DFT results

Formula & Case & Functional & Remark & Result \\
\hline
added Cu atom in a-SiOCN (11% H) & +1 charge state, average over supercells & HSE06 on r2SCAN geometries & not checked against measurements; the glass is a bond-switching model & activation barrier for moving 10 Å from the ground-state site 1.14 eV \\
the aqueous cleavage of the Ge-O bond of GeH3-OH by HF with H3O⁺ & 3 further explicit waters, etchant at 1 mol/L, its parts already together, associative path & PBE0-D3(BJ)/SMD//B3LYP-D4 & this method missed its lab check; the change with temperature is unreliable; rough, as its top isn't a saddle & log10 of the Eyring rate constant per bond (s⁻¹) at 80 °C and 1 M preassociated etchant 9.1 \\